Simulation summary

formula  space group  case  functional  remark  result
NaZr2AsTe2  R-3m  -  DFT (PBEsol)  -  near-Fermi-level density of states (DOS, window half-width ≈ 0.4 eV) 0.305 states/eV per atom
HfZrSi2Se8  I-4  -  DFT (r2SCAN)  -  volume per atom 22.1 Å³ per atom
SrAuBiSe3  P21/m  neutral Se vacancy (next to 2 Au), supercell of 24 atoms  DFT (PBEsol)  -  maximum host-atom displacement 0.471 Å
Ag3Cu4  I4/mmm  Ni substitutional on Ag (12-fold site), substituted fraction x = 1/15  hybrid DFT (HSE06)  -  near-Fermi-level density of states (DOS, window half-width ≈ 0.4 eV) 0.237 states/eV per atom
TiV3Pd8  C2/m  -  hybrid DFT (HSE06)  -  near-Fermi-level density of states (DOS, window half-width ≈ 0.4 eV) 0.602 states/eV per atom
K2NaSbO4  I-4  -  OFR2  -  calculated bandgap energy 2.79 eV
Ir2CoPt (110)  P4mm  t_film = 5.7 Å  DFT (PBEsol)  -  work function Φ 5.43 eV
CuGeP2  I-42d  (110) surface, 7.5 Å film  DFT (r2SCAN)  -  near-Fermi-level density of states (DOS, window half-width ≈ 0.2 eV) 0.320 states/eV per atom
AuSn5P4 (100)  I4/mmm  t_film = 5.9 Å  DFT (r2SCAN)  doubtful: the cells may differ in a second way, such as a distortion that only some of them made, so their differences needn't come from the stated change  work function Φ 4.65 eV
Ti2Pt2Se7Te  Pm  neutral antisite Pt on the Ti sublattice (site 2 of 2), 24-atom simulation cell, with respect to the elemental phases  rVV10  -  ΔE_f 2.57 eV
Sr2MgGa3Sn4  P-4m2  neutral Sn vacancy (site 3 of 3), 30-atom simulation cell, with respect to the elemental phases  r2SCAN+SOC  doubtful: it includes the strain energy of another functional's geometry  ΔE_f 0.67 eV
hcp Sn (11-20)  P63/mmc  t_film = 11.8 Å  DFT (r2SCAN)  -  ⟨d_NN⟩ 3.102 Å; slab thickness between the outermost nuclei 9.593 Å; separation of the closest pair of atoms 3.068 Å
IrCo2 (001)  C2/m  t_film = 17.5 Å  GAM  -  magnetization M 1.52 μB/atom
LiCrP2O7  P21  neutral Li vacancy, 44-atom simulation cell, with respect to the elemental phases  DFT (r2SCAN)  doubtful  ΔE_f 4.69 eV
CeAgCd2  Fm-3m  neutral Ce vacancy, supercell of 32 atoms  PBEsol+SOC  -  total spin moment m_s of the cell 4.039 μ_B; maximum atom-resolved spin moment 0.637 μ_B; largest magnitude of the atomic orbital moment μ_L 0.754 μ_B
La4PoTe3  Pm-3m  neutral La vacancy (next to 6 Te), 32-atom cell  DFT (r2SCAN)  -  near-Fermi-level density of states (DOS, window half-width ≈ 0.4 eV) 0.654 states/eV per atom
Hf5TaC2  P3m1  -  hybrid DFT (HSE06)  -  ΔH_f -0.50 eV atom⁻¹
Co2PtNi8  C2/m  -  DFT (PBEsol)  -  longitudinal wave speed c_L in a polycrystal 5.948 km/s; speed of sound (shear waves, polycrystal) 3.189 km/s; elastic Debye temperature θ_D 478.7 K
TaMn2Ge  P4/mmm  -  HISS  doubtful: the cells may be in different spin or electronic states, so their differences needn't come from the stated change  near-Fermi-level density of states (DOS, window half-width ≈ 0.4 eV) 0.282 states/eV per atom; spin polarization near the Fermi level -16.97 %; maximum atom-resolved spin moment 1.626 μ_B
BaMg2AgZn (100)  I4mm  t_film = 6.8 Å  DFT (r2SCAN)  -  surface energy σ 0.69 J m-2
ScNi2In  Fm-3m  Hf substitutional on Sc, substituted fraction x = 1/8  hybrid DFT (HSE06)  -  near-Fermi-level density of states (DOS, window half-width ≈ 0.4 eV) 0.464 states/eV per atom
Ti2PBi (11-20)  P63/mmc  t_film = 3.6 Å  r2SCAN+SOC  doubtful: it includes the strain energy of another functional's geometry  surface energy σ 0.98 J m-2
Ti2Bi (100)  I4/mmm  t_film = 8.1 Å  DFT (r2SCAN)  doubtful: the cells may differ in a second way, such as a distortion that only some of them made, so their differences needn't come from the stated change  work function Φ 4.05 eV
HfTa5Mo6 (001)  Immm  t_film = 13.6 Å  HSEsol  doubtful: it includes the strain energy of another functional's geometry  surface energy σ 3.15 J m-2
V2GaC MAX phase  -  -  v2-sregTM  -  near-Fermi-level density of states (DOS, window half-width ≈ 0.4 eV) 0.570 states/eV per atom
ordered Sc2Te0.5S0.5  Imma  -  DFT (PBEsol)  -  calculated density 4.224 g cm⁻³; ⟨d_NN⟩ 2.708 Å; lattice parameter along the a axis 5.383 Å; lattice parameter b 5.449 Å; lattice constant c 18.20 Å; average bond length from S to its 6 closest atoms 2.737 Å
In3GaAl3N7  Cm  -  DFT (PBEsol)  -  m_h* (harmonic average over directions) 0.867 m₀; enthalpy of mixing ΔH_mix from the Imm2 end members In4Al3N7 and Ga4Al3N7 16.75 meV per atom
Hf2Ti3Rh  R-3m  neutral Ti vacancy, 24-atom cell  HSE03  -  near-Fermi-level density of states (DOS, window half-width ≈ 0.4 eV) 1.042 states/eV per atom
Zr2Sn  P63/mmc  Hf substitutional on Zr (11-fold site), substituted fraction x = 1/24  DFT (r2SCAN)  -  near-Fermi-level density of states (DOS, window half-width ≈ 0.4 eV) 0.559 states/eV per atom
Ta8Cr (110)  I4/mmm  t_film = 13.8 Å  DFT (PBEsol)  -  work function Φ 4.85 eV
PtNi2B  Cmcm  -  DFT (r2SCAN)  -  near-Fermi-level density of states (DOS, window half-width ≈ 0.2 eV) 0.527 states/eV per atom
ordered RuGe0.2Si0.8 (110)  P4/mmm  t_film = 4.1 Å  DFT (PBEsol)  -  near-Fermi-level density of states (DOS, window half-width ≈ 0.2 eV) 0.815 states/eV per atom